Si(100)-(2×1), with one H on each dimer atom, reaction Si-H* + VO(OiPr)3 → Si-VO(OiPr)2* + iPrOH (ligand exchange on a hydrogen-ended surface), 1.18 nm² cell by r²SCAN+rVV10 => new V-Si bond length in the product 2.50 angstrom